Computed values

Within GAM, Rh_{Si} (next to 4 Hf and 4 Si) in hafnium disilicide [C2/c, monoclinic] (site fraction 1/20) (remark: doubtful: it relaxed to a cell whose proportions differ from the given one's by over 8%) is found to have a density of states within about 0.4 eV of the Fermi level of 0.287 states/eV per atom.
CaLa2Pd2 [P4/mbm, tetragonal] was studied in PBEsol, where its density of states within about 0.4 eV of the Fermi level equals 0.876 states/eV per atom.
Within N12, v_{Mg}^{0} (8-fold site) in Mg3VRh4 [P4/mmm, tetragonal] (32-atom simulation cell) is found to have a density of states within about 0.4 eV of the Fermi level of 0.938 states/eV per atom, a spin polarisation near the Fermi level of 7.47 %, a net spin moment of the cell of 1.062 μB and a largest spin moment on one atom of 0.247 μB.
Within r²SCAN+D3(BJ), Ti_{Zr} in 1T-zirconium ditelluride (site fraction 1/9) is found to have a density of states within about 0.4 eV of the Fermi level of 0.278 states/eV per atom.
Y2RuFeSi2 [P-4m2, tetragonal] was studied in TM, where its density of states within about 0.4 eV of the Fermi level equals 0.758 states/eV per atom.
Within HISS, Li_{Zr} in rock-salt zirconium nitride (with 3.7% lithium) is found to have a density of states within about 0.4 eV of the Fermi level of 0.220 states/eV per atom.
Within HSE06, V_{Nb}^{0} (site 1 of 3) in Nb5W3 [P4/mmm, tetragonal] (32-atom simulation cell) is found to have a density of states within about 0.4 eV of the Fermi level of 0.822 states/eV per atom.
V_{Al}^{0} in Zr2AuAl3 [R-3m, rhombohedral] (48-atom simulation cell) was studied in HSE06, where its density of states within about 0.4 eV of the Fermi level equals 0.571 states/eV per atom.
ScHfPd4Ga2 [P-6m2, hexagonal] was studied in HSE06, where its density of states within about 0.4 eV of the Fermi level equals 0.448 states/eV per atom.
Cr7Ge [R-3m, rhombohedral] (dopants close together) was studied in MS-PBEl (remark: doubtful: the run may have ended in a false, metastable or unconverged electronic or spin state), where its density of states within about 0.4 eV of the Fermi level equals 0.664 states/eV per atom, its largest spin moment on one atom equals 0.000 μB and its interaction energy of the pair (negative for attraction) equals 4.799 eV.
Sb_{Se} (2-fold site) in Ag2TeSe4 [Pbam, orthorhombic] (site fraction 1/16) was studied in r²SCAN+SOC (remark: doubtful: the cells may differ in a second way, such as a distortion that only some of them made, so their differences needn't come from the stated change), where its density of states within about 0.4 eV of the Fermi level equals 0.394 states/eV per atom.
Within HSE06, Zn_{Rh} in Ti2Rh [I4/mmm, tetragonal] (site fraction 1/9) is found to have a density of states within about 0.4 eV of the Fermi level of 0.408 states/eV per atom.
V_{Ba}^{0} in Ba2MgCu2 [P4/mbm, tetragonal] (40-atom simulation cell) was studied in HSE06, where its density of states within about 0.4 eV of the Fermi level equals 0.563 states/eV per atom.
Within PBEsol, Pb substituting for Sn in FeZnSnO4 [Imma] (1 in 4) is found to have a density of states within about 0.4 eV of the Fermi level of 0.292 states/eV per atom, a spin polarisation near the Fermi level of -89.95 %, a net spin moment of the cell of 18 μB and a largest spin moment on one atom of 3.642 μB.
Within v2-sregTM, Co2PtCu4 [P1, triclinic] is found to have a density of states within about 0.4 eV of the Fermi level of 0.639 states/eV per atom, a spin polarisation near the Fermi level of -51.77 % and a largest spin moment on one atom of 1.755 μB.
Within r²SCAN+rVV10, Al_{Ge} (site 2 of 7) in SnGe6 [Imm2, orthorhombic] (site fraction 1/24) is found to have a density of states within about 0.4 eV of the Fermi level of 0.132 states/eV per atom.